First-principles data

- Hf2VAu intermetallic (P4/mmm): PET-OMat-S (machine-learned potential) c44 62.18 GPa, Poisson's ratio ν_H in the Hill approximation 0.367, polycrystalline P-wave velocity 3.608 km/s, transverse wave speed c_T in a polycrystalline solid 1.652 km/s, Debye temperature Θ_D from the average sound velocity 208.9 K
- In2Ga2STe3 (P3m1): rVV10 c44 8.01 GPa, Poisson's ratio ν_H in the Hill approximation 0.284
- SrAlLaIn intermetallic (P4mm): PET-MAD-S 1.6 (machine-learned potential) c44 34.99 GPa, Poisson's ratio ν_H in the Hill approximation 0.266, polycrystalline P-wave velocity 3.667 km/s, transverse wave speed c_T in a polycrystalline solid 2.072 km/s, Debye temperature Θ_D from the average sound velocity 219.2 K
- silver mercury tin selenide (Ag2HgSnSe4) (I-42m): PBEsol c44 19.97 GPa, highest Γ-point phonon frequency of the simulation cell 220.0 cm^-1, Poisson's ratio ν_H in the Hill approximation 0.385, polycrystalline P-wave velocity 3.325 km/s, transverse wave speed c_T in a polycrystalline solid 1.440 km/s, Debye temperature Θ_D from the average sound velocity 160.8 K